Formula	Symmetry	Method	Result
trigonal As₅Ga₆Sb	P3m1	GFN1-xTB (tight binding)	bulk modulus K 56 GPa
tetragonal Bi₂LiPPt₄	P4/mmm	GGA-PBEsol	mass per unit volume 10.82 g/cm³; mean nearest-neighbour (NN) spacing 2.567 Å; lattice constant a 3.882 Å; lattice constant c 12.59 Å; mean Pt-site bond distance (CN = 2) 2.420 Å